PBEsol run on CdZn2SSe2 (I-4m2), neutral hydrogen at an interstitial site, supercell of 30 atoms finished: total magnetization of the cell = 0.926 μB, largest on-site spin moment = 0.104 μB
r2SCAN+SOC run on Ca2Au4Zn3Sn (P-4m2), neutral calcium-on-zinc antisite (5-fold site), supercell of 30 atoms finished: electronic density of states near the Fermi level (within about 0.4 eV) = 0.372 states/eV per atom